First-principles data

[MACE-MPA-0 (machine-learned potential)] ZnAl2O4 (P-42m): formation energy = -2.61 eV per atom [experiment: ZnAl2O4 (gahnite, Fd-3m): formation enthalpy -493.6 kcal/mol (298 K)]
[SevenNet-0 (machine-learned potential)] CoPt4Ni3Si4 (Pm), -1.5% biaxial strain in the (001) plane: energy relative to the unstrained structure = 3.174 meV per atom, half-trace of the in-plane stress tensor (compression negative) = -2.484 GPa
[PET-OMat-S (machine-learned potential)] HgZnTe2 (P63mc): B_0 = 37 GPa
[r2SCAN meta-GGA] CdAs2 (I4122, tetragonal), +1.6% (100) biaxial strain, out-of-plane dimension fixed (remark: doubtful): m_h* (harmonic average over directions) = 0.210 m_0 [experiment: unstrained CdAs2 (tetragonal, I4122): hole mass 0.346 m_e (single crystal, transverse, cyclotron resonance)]
[rMS-RPBEl] rhombohedral Lu6MoO12: computed E_gap = 2.29 eV
[r2SCAN meta-GGA] Ag5PdAl (P1, triclinic), pressure: 16 GPa: longest Pd bond length in the first coordination shell = 2.875 angstrom, ΔV/V_0 = -9.823 %
[HSE06 hybrid DFT] CuAlS2 (R3m, rhombohedral) (remark: doubtful: it includes the strain energy of another functional's geometry): formation energy = -0.84 eV per atom
[r2SCAN meta-GGA] MgPb3TeS2Se (P1, triclinic), pressure: 0.5 GPa: CBM effective mass = 0.28 m_0
[HISS] Hf9Pd11 (I4/m, tetragonal): computed E_gap = 0.00 eV
[HLE17] ZrTeClI (R3m, rhombohedral) (remark: doubtful): CBM effective mass = 2.93 m_0
[r2SCAN meta-GGA] Ti2P2O9 (P21/c, monoclinic), uniaxial strain ∥ [010]: +0.8% (remark: doubtful): CBM effective mass = 5.56 m_0
[DFT (PBEsol)] Cr3Au5 (Cmmm, orthorhombic), (001)-plane biaxial strain: +1.5% (remark: not the ground state): density of states within about 0.2 eV of the Fermi energy = 0.806 states/eV per atom, spin polarisation near the Fermi level = 46.04 %, maximum atom-resolved spin moment = 3.592 μ_B, energy relative to the unstrained structure = 3.520 meV per atom, half-trace of the in-plane stress tensor (compression negative) = 2.265 GPa
[vdW-DF2] Ba2Ni2Pd2Sb3 (I-4m2): volume = 27.7 Å^3/atom
[r²SCAN+D3(BJ)] C14H4S12 (P-1, triclinic) (remark: doubtful): CBM effective mass = 2.43 m_0
[HISS] CrTa4NbSi6 (P2/m): density of states within about 0.4 eV of the Fermi energy = 0.360 states/eV per atom, spin polarisation near the Fermi level = 4.15 %, maximum atom-resolved spin moment = 3.443 μ_B
[HSE06 hybrid DFT] CuRu4Ni3 (P2/m, monoclinic): volume = 12.2 Å^3/atom
[DFT (PBEsol)] Sc2GaAlN4 (I-4), +1.5% uniaxial strain along [110]: ε_s = 11.8
[DFT-LDA] P4Te3S3 (Cm, monoclinic), using the As4Te3S3 cell parameters (remark: doubtful: a control may not isolate what it is meant to, or may not be quite as described): computed direct band gap = 0.603 eV
[r2SCAN meta-GGA] Ta2Ir5RuGe4 (I4/mmm), +1.6% biaxial strain in the (001) plane: volume = 14.9 Å^3/atom
[r²SCAN+rVV10] FePSe4 (C2/m, monoclinic): average Fe-site bond length (6 nearest neighbors) = 2.396 angstrom
[r2SCAN meta-GGA] Ge4SeTe3 (Pm, monoclinic), uniaxial strain ∥ [100]: -0.8% (remark: doubtful: the cells may differ in a second way, such as a distortion that only some of them made, so their differences needn't come from the stated change): CBM effective mass = 0.15 m_0
[HSE06 hybrid DFT] Sc2Ti2O7 (Fd-3m, cubic): computed E_gap = 4.04 eV
[PET-OMat-S (machine-learned potential)] W4CoRhAl6 (P-3m1): volume = 14.2 Å^3/atom
[HSEsol] Ta3O8 (Pmma, orthorhombic), uniaxial strain ∥ [010]: +0.75%: computed E_gap = 0.00 eV